Q: What does PET-OMAD-S (machine-learned potential) give for BaAu2SiSe4 [I222]?
A: The bulk modulus B0 is 33 GPa.

Task: estimate the DFT-LDA result for Hf2IrTa(110) [P4/mmm] (d_slab = 9.2 Å).
Answer: density of states within about 0.2 eV of the Fermi energy 0.845 states/eV per atom

Task: estimate the hybrid DFT (HSE06) result for Ti_{In} (site 3 of 7) in ordered In0.875Al0.125P0.25Sb0.75 [Pm] (1/14 substitution).
Answer: calculated max. energy gap near EF 0.286 eV, calculated occupied-unoccupied gap 0.286 eV, net magnetic moment of the simulation cell (spin only) 1 μB and maximum local spin moment 0.913 μB

Q: What does HISS give for ordered Hg0.6Zn0.4Te [C2]?
A: The calculated bandgap is 1.0 eV.